Compound & Symmetry & Functional & Result \\
\hline
IrBi4I2 & I4/m & r²SCAN+rVV10 & density 8.74 g/cm³; energy above competing phases 51 meV/atom; cohesive energy 3.13 eV/atom; states at Fermi level 0.30 per eV per atom \\
Cs$_2$CuF$_6$Mo & #225 & r²SCAN+U & formation energy -2.59 eV/atom \\